Computed values

ZrGe2 [P21/m, No. 11] | SevenNet-l3i5 (machine-learned potential) | bulk modulus: 109 GPa
(1 1 0)-oriented RhMo surface [P4/mmm, No. 123], 9.6 Å thick layer | PBEsol | surface energy: 3.26 J/m2